compound  case  functional  remark  fracture-surface segregation energy of a substitutional solute relative to bulk CoSi2, solute on the CoSi2 side (negative if bound) [eV]
Ti substituting for Co at the coincidence interface of Si-terminated CoSi2(111) with Ta-terminated WC-type TaN(0001)  one solute atom per 0.86 nm², matched at 7:12 surface cells, rotated by 10.9°, TaN strained by -2.2% and -2.2%  DFT (r2SCAN)  not checked against measurements; an idealized interface, with no sites tried inside the TaN; the conductor would break within itself first  -0.47